r2SCAN meta-GGA run on tantalum nitride (TaN) (P-6m2, No. 187), interstitial Be diffusion (remark: not checked against measurements) finished: migration barrier (within the (001) plane) = 4.45 eV, upper bound on the migration barrier (in all three dimensions) = 5.60 eV, solution energy at the highest saddle (against bulk Be) = 7.71 eV
LAK on r2SCAN geometries run on β-Ga2O3 (C2/m) with Ta on 2.5% of the Ga sites (9.5×10²⁰ cm⁻³), periodic array of neutral dopants, site beside 6 O, at the undoped r2SCAN lattice, site symmetry m, no spin-orbit coupling (remark: not checked against measurements) finished: band velocity relative to the undoped band's (corrected for the array's band folding, at the Fermi surface) = 0.98, spectral weight kept by the unfolded band (at the Fermi surface) = 97 %, share of the band on Ta (at the Fermi surface) = 1.7 %, share of the band on the replaced atom before doping (at the Fermi surface) = 1.3 %
r2SCAN ΔSCF on r2SCAN+rVV10 geometries run on amorphous Si3N4 terminated with 4.3 F and 4.3 NH per nm², O atom (in C2H3O2; bonded to C, and to Si of the surface) of reacted acetic acid (split into C2H3O2 (on Si) and H (on N)), coverage = 0.86/nm2 (remark: its lab check passed, but had no case like this; one small patch, and a learned potential made the glass; the surface is metastable, as it has a lower form; other products may be lower) finished: core-level O 1s binding energy (from the vacuum level of the adsorbate-free surface, calibrated to one measured line) = 537.59 eV
DD-r2SCAN run on argutite (germanium dioxide), Hg_{Ge} defect, lowest-energy configuration for each charge state (remark: not checked against measurements) finished: relaxation volume (charge -2, Fermi level at the valence band top) = 18.7 Å³, relaxation volume (charge -2, Fermi level at the conduction band bottom) = 2.0 Å³, slope of the formation energy with tensile biaxial strain in the (001) plane (charge -2, Fermi level at the valence band top) = -365 meV/%, slope of the formation energy with tensile strain under uniaxial stress along [100] (charge -2, Fermi level at the valence band top) = -96 meV/%
LAK on r2SCAN geometries run on amorphous In-Zn-O with In:Zn = 2:1, Zn atom (bonded to 4 O at 1.91 to 1.96 Å), pristine, quenched model 5 (remark: such values missed their lab check; a learned potential made the glass) finished: quadrupole coupling C_Q of ⁶⁷Zn = 15.2 MHz
rev-vdW-DF2//r2SCAN+rVV10 run on α-cristobalite SiO2(101) surface with a coverage of 4.9 Cl/nm², etch step (*O)2SiCl2 + Cl2(g) → (*O)SiCl3 + *OCl (Cl2 breaking the Si-O back bond; once the site has reacted with 1 HCl), simulation box with 1.63 nm² in-plane area (remark: r2SCAN+rVV10 missed its lab check on barriers; a lower path may exist) finished: activation barrier (from the adsorbed state) = 2.42 eV, transition-state energy (relative to the separated reactants) = 2.15 eV, reverse barrier = 0.96 eV, overall barrier (largest rise from any state to a later one) = 2.42 eV
BEEF-vdW on rev-vdW-DF2 geometries run on clean hexagonal La2O3(0001), ordered monolayer of the phosphonic acid C18H39O3P (R-PO(OH)2 → RPO3H* + H*, R = octadecyl, H* on a surface anion) (remark: this kind of calculation missed its lab check; at one density or more, protons moved, so the layer isn't quite the equation's product; at one density or more, includes a rearrangement of the surface) finished: packing density with the lowest energy per molecule (out of 2.99, 3.74 and 4.99) = 2.99 molecules/nm²
r2SCAN+rVV10//rev-vdW-DF2 run on reaction W(CO)6(g) + 2 (CH3)2NNH2(g) → W(s) + 3 CH3NCH2(g) + 3 CO2(g) + HCN(g) (remark: this method missed its lab check, putting depositions too far uphill) finished: electronic reaction energy = 0.19 eV, reaction free energy with each gas at 1 bar (200 °C) = -2.74 eV, reaction free energy with each gas at 1 bar (300 °C) = -3.28 eV, reaction free energy with each gas at 1 bar (400 °C) = -3.83 eV
ωB97X-D3(BJ) run on the reactant complex of the gas-phase ligand exchange MoH3Cl + AlH3 → MoH4 + AlH2Cl, triplet finished: net spin population on the first reactant's atoms = 1.92
optB86b-vdW run on ZrSSe-on-HfSe2 bilayer, AbC CbA stacked, with the ZrSSe layer ordered Se-Zr-S upward, bottom-up stacking notation, uppercase anions, strained into a commensurate 1×1 cell (remark: not checked against measurements) finished: electrostatic potential step (vacuum above minus below) = 9.5 mV
r2SCAN meta-GGA run on zinc telluride (ZnTe), Ge_{Zn} defect, lowest-energy configuration for each charge state (remark: not checked against measurements) finished: relaxation volume (charge +1, Fermi level at the valence band top) = 15.0 Å³, relaxation volume (charge +1, Fermi level at the conduction band bottom) = 31.2 Å³, slope of the formation energy with tensile biaxial strain in the (001) plane (charge +1, Fermi level at the valence band top) = -43 meV/%, slope of the formation energy with tensile strain under uniaxial stress along [110] (charge +1, Fermi level at the valence band top) = -21 meV/%
r2SCAN meta-GGA run on anatase titanium dioxide (I41/amd, No. 141), V_{Ti} defect, net spin moment: 2 μB for charge 0, 1 μB for charge -1, metastable defect configuration for charge 0 (remark: one charge is never the lowest (negative U); such values missed their lab check) finished: relaxation energy (charge -1, from the geometry of charge 0) = 1.77 eV
r2SCAN+rVV10 run on zirconium disulfide (ZrS2) (P-3m1, No. 164), 1T polytype finished: lattice constant a = 3.676 Å, lattice constant c = 5.857 Å [observed: a = 3.69, c = 5.87 Å (CdI2 type)]
r2SCAN meta-GGA run on amorphous Ga-Zn-O with Ga:Zn = 2:1, O atom (bonded to 2 Ga and 1 Zn; 2.85 Å from the defect) at an O vacancy holding one H (charge -1; as H on metal; the missing O was bonded to 3 Ga; nearest metals Ga at 1.7 Å, Ga at 1.8 Å, Ga at 2.2 Å, Zn at 2.9 Å and Ga at 3.1 Å) (remark: not checked against measurements; a learned potential made the glass; metals trap two of the electrons; without the cell's charged background, about 0.2 eV higher per unit of positive charge; with the core hole its sign may differ) finished: initial-state O 1s binding-energy shift (relative to its element's mean in the defect-free film) = -0.24 eV, initial-state O 1s binding-energy shift (relative to the same atom without the defect) = 0.01 eV
r2SCAN with semicore states run on amorphous phase of In-Ga-Zn-O with 2:1:2 cation stoichiometry, In atom (bonded to 5 O at 2.09 to 2.26 Å), pristine, quenched model 7 (remark: such values missed their lab check, which had only other elements; a learned potential made the glass) finished: quadrupole coupling C_Q of ¹¹⁵In = 162 MHz
r2SCAN+rVV10 on rescaled rev-vdW-DF2 geometries run on H penetration into Ru(10-10), most weakly bound H adatom at a coverage of 14.4 atoms/nm² (10 per cell), the rest remaining adsorbed, from its most stable surface site to its most stable subsurface site within 2.15 Å of the surface (remark: not checked against measurements; the saddle leads to a state with another adatom moved) finished: overall barrier (without zero-point energy) = 1.20 eV
r2SCAN on HSE06 geometries run on cubic diamond (C), substitutional manganese, spin-1/2 center with net charge 0 and nearly D2d geometry finished: net spin on all the C atoms = -0.01 electrons, net spin on all the Mn atoms = 1.01 electrons
HSE06 on r2SCAN geometries run on amorphous phase of In-Ga-Zn-O with 3:1:1 cation stoichiometry, In atom (bonded to 6 O; 3.16 Å from the defect) at interstitial H (charge +1; as a hydroxyl; nearest metals Ga at 2.4 Å, In at 2.6 Å, Ga at 2.6 Å, In at 2.9 Å and In at 2.9 Å) (remark: such values missed their lab check, which had only other elements; a learned potential made the glass) finished: quadrupole coupling C_Q of ¹¹⁵In = 171 MHz
PBEsol on HSE06 geometries run on monoclinic hafnium oxide (P21/c, No. 14), Rh_{Hf} defect, charge +1, spin 1, about C1 symmetry, nucleus: Hf with 7 O at 2.02 to 2.30 Å, 3.45 Å from the atom with the most spin (remark: hardly checked against measurements for such a metal; the isotropic part lacks core polarization) finished: isotropic ¹⁷⁷Hf hyperfine coupling a = 5.30 MHz, axial ¹⁷⁷Hf hyperfine coupling b (A∥ = a + 2b) = 0.82 MHz
r2SCAN+rVV10 run on SnF4(s) (I4/mmm), etch reaction SnF4(s) + CH3COOH(g) → SnF3(CH3COO)(g) + HF(g) finished: overall reaction energy per atom removed = 1.77 eV
r2SCAN+rVV10 run on one N atom on a suspended h-BN monolayer with a V_B whose 3 rim atoms are O-substituted, at the penetration transition state (remark: the highest hop lies on one face, not in the crossing; the top is a crossing of two spin states, not a saddle; changing places with one of the sheet's atoms may be far easier) finished: net spin moment = 1 μB, size of the largest atomic moment that opposes the main one (in its PAW sphere) = 0.18 μB, size of the largest atomic moment (in its PAW sphere) = 0.91 μB
RPBE//rev-vdW-DF2 run on the reaction Ni(iPr-amd)2* → Ni(CH3CH(CH2)NC(CH3)NCH(CH3)CH3)(iPr-amd)* + H* on Al/Ni-terminated NiAl(110) precovered with 3.0 C2H5 per nm², 1.64 nm² cell, iPr-amd: N,N'-diisopropylacetamidinate (remark: the surface itself rearranges; the clean surface was searched harder than the layer; it binds differently on the clean surface) finished: energy of the transition state less that on the clean surface, both relative to the gas = 2.04 eV
HSE06-D3(BJ)//r2SCAN+rVV10 run on HfF4(100), reaction Hf(NH2)3* + F* → Hf vacancy + HfF(NH2)3(g) at a top Hf atom (originally bonded to 6 F), periodic surface cell, 1.52 nm² in area (remark: not checked against measurements) finished: desorption energy of the etch product = 4.41 eV
HSE06 (relaxed in HSE06) run on interstitial H in amorphous Al-Sn-Zn oxide (Al:Sn:Zn = 1:2:4) (remark: a learned potential made the glass; not checked against measurements; some of its traps are shallow in r2SCAN, and may ionise in a larger cell) finished: standard deviation over sites of the energy as a hydroxyl beside two trapped electrons less that as a hydride (charge -1) = 0.42 eV